Calculated properties

Ti3InN [Pm-3m], -2.4% biaxial strain in the (111) plane; PET-OMat-S+D3(BJ) (machine-learned potential); V/N 14.0 A^3/atom